## gas-phase dissociative electron attachment e⁻ + ZnEt(NCO) → Zn(NCO) + C2H5⁻
r2SCAN-D4//ωB97X-D3(BJ) results
remark: not checked against measurements
reaction threshold energy from thermochemistry at 0 K: 3.28 eV

## the gas-phase dissociative ionization e⁻ + MoCp2(OH) → MoCp(OH) + Cp⁺ + 2 e⁻
B2GP-PLYP-D3(BJ)//ωB97X-D3(BJ) results
remark: not checked against measurements
reaction threshold energy from thermochemistry at 0 K: 11.59 eV

## gas-phase ion-pair formation e⁻ + RhCp(CO)(py) → RhCp(CO)⁻ + pyridine⁺ + e⁻, py: pyridine
r2SCAN-D4//ωB97X-D3(BJ) results
remark: not checked against measurements
reaction threshold energy from thermochemistry at 0 K: 8.80 eV

## Cl⁺ fragment ion production via e⁻ + GeCl(OH) → Ge(OH) + Cl⁺ + 2e⁻ in the gas phase
CCSD(T)//ωB97X-D3(BJ) results
remark: not checked against measurements
reaction threshold energy from thermochemistry at 0 K: 17.15 eV

## gas-phase dissociative ionization e⁻ + tBu → Me2C=CH2 + H⁺ + 2 e⁻, parent molecule: tert-butyl radical
CCSD(T)//ωB97X-D3(BJ) results
remark: not checked against measurements
reaction threshold energy from thermochemistry at 0 K: 15.08 eV

## the gas-phase dissociative electron attachment e⁻ + SiMeBr → SiBr⁻ + CH3
r2SCAN-D4//ωB97X-D3(BJ) results
remark: not checked against measurements
reaction threshold energy from thermochemistry at 0 K: 1.37 eV

## dissociative electron ionisation of an isolated PCl₂(SH) molecule into PCl(SH)⁺, atomic chlorine and 2 outgoing electrons
B2GP-PLYP-D3(BJ)//ωB97X-D3(BJ) results
remark: not checked against measurements
reaction threshold energy from thermochemistry at 0 K: 11.06 eV

## gas-phase dissociative electron attachment e⁻ + Et2O → CH3CH2OCH2 + CH3⁻, parent molecule: diethyl ether
r2SCAN-D4//ωB97X-D3(BJ) results
remark: not checked against measurements
reaction threshold energy from thermochemistry at 0 K: 3.46 eV

## the gas-phase dissociative ionization e⁻ + CH2ClBr → CH2Cl + Br⁺ + 2 e⁻
B2GP-PLYP-D3(BJ)//ωB97X-D3(BJ) results
remark: this method's mean absolute error is over its lab check's limit
reaction threshold energy from thermochemistry at 0 K: 14.30 eV

## gas-phase dissociative ionization e⁻ + Rh(C5Me5)(CO) → Rh(CO)⁺ + C5Me5 + 2 e⁻
B2GP-PLYP-D3(BJ)//ωB97X-D3(BJ) results
remark: not checked against measurements; a ground state's spin is unsure
reaction threshold energy from thermochemistry at 0 K: 11.28 eV

## electron-induced dipolar dissociation of gaseous CHF₂O into O⁻ and CHF₂⁺, parent molecule: difluoromethoxy radical
ωB97M-V//ωB97X-D3(BJ) results
remark: not checked against measurements
reaction threshold energy from thermochemistry at 0 K: 11.45 eV

## dissociative ionization of gaseous W(OH)₄ by electron impact to give W(OH)₃ + OH⁺ + 2 e⁻
B2GP-PLYP-D3(BJ)//ωB97X-D3(BJ) results
remark: not checked against measurements; a ground state's spin is unsure
reaction threshold energy from thermochemistry at 0 K: 17.43 eV

## gas-phase dissociative electron attachment e⁻ + AlMe(NEtMe) → Al(NEtMe) + CH3⁻
r2SCAN-D4//ωB97X-D3(BJ) results
remark: not checked against measurements
reaction threshold energy from thermochemistry at 0 K: 1.89 eV

## the gas-phase dissociative electron attachment e⁻ + In(O2CH)2 → In(O2CH) + O2CH⁻
CCSD(T)//ωB97X-D3(BJ) results
remark: not checked against measurements
reaction threshold energy from thermochemistry at 0 K: -1.29 eV

## gas-phase dissociative ionization e⁻ + AsH2(vinyl) → AsH2 + C2H3⁺ + 2 e⁻
r2SCAN-D4//ωB97X-D3(BJ) results
remark: not checked against measurements
reaction threshold energy from thermochemistry at 0 K: 11.57 eV

## gas-phase ion-pair formation e⁻ + InH2(NEtMe) → InH(NEtMe)⁺ + H⁻ + e⁻
B2GP-PLYP-D3(BJ)//ωB97X-D3(BJ) results
remark: not checked against measurements
reaction threshold energy from thermochemistry at 0 K: 8.63 eV

## dissociative ionization of gaseous WOCl₄(AsH₃) by electron impact to give WOCl₄ + AsH₃⁺ + 2 e⁻
PBE0-D3(BJ)//ωB97X-D3(BJ) results
remark: not checked against measurements
reaction threshold energy from thermochemistry at 0 K: 10.07 eV

## dissociative electron ionisation of an isolated MnBr₃ molecule into MnBr₂⁺, atomic bromine and 2 outgoing electrons
ωB97M-V//ωB97X-D3(BJ) results
remark: not checked against measurements; spin-contaminated
reaction threshold energy from thermochemistry at 0 K: 11.27 eV

## Cl⁺ fragment ion production via e⁻ + ZrCl(NH₂) → Zr(NH₂) + Cl⁺ + 2e⁻ in the gas phase
CCSD(T)//ωB97X-D3(BJ) results
remark: not checked against measurements; a ground state's spin is unsure
reaction threshold energy from thermochemistry at 0 K: 17.93 eV

## the gas-phase dissociative ionization e⁻ + GaH3(thf) → GaH3 + THF⁺ + 2 e⁻, thf: tetrahydrofuran
ωB97M-V//ωB97X-D3(BJ) results
remark: not checked against measurements
reaction threshold energy from thermochemistry at 0 K: 9.93 eV

## reaction PO₂F(g) + e⁻ → PO₂(g) + F⁻(g)
CCSD(T)//ωB97X-D3(BJ) results
remark: not checked against measurements
reaction threshold energy from thermochemistry at 0 K: 1.80 eV

## gas-phase ion-pair formation e⁻ + InCl2(NEt2) → InCl2⁻ + NEt2⁺ (rearranged) + e⁻
PBE0-D3(BJ)//ωB97X-D3(BJ) results
remark: not checked against measurements
reaction threshold energy from thermochemistry at 0 K: 4.17 eV

## Cl⁺ fragment ion production via e⁻ + SiCl₃(NH₂) → SiCl₂(NH₂) + Cl⁺ + 2e⁻ in the gas phase
ωB97M-V//ωB97X-D3(BJ) results
remark: not checked against measurements
reaction threshold energy from thermochemistry at 0 K: 17.82 eV

## the gas-phase dissociative ionization e⁻ + SiHF2I → SiHFI⁺ + F + 2 e⁻
CCSD(T)//ωB97X-D3(BJ) results
remark: not checked against measurements
reaction threshold energy from thermochemistry at 0 K: 14.40 eV